Computed values

Compound & Space group & System & Method & Lowest alternative site-ordering energy with the crystal as zero, by MLIP on cells optimised with the MLIP and not DFT (smallest cells, or any cell when clearly below zero) [meV/atom] \\
\hline
tetragonal Bi1 O8 P2 Y1 & I$\bar{4}$m2, tetragonal & pair: Bi Y & a learned potential & -5 \\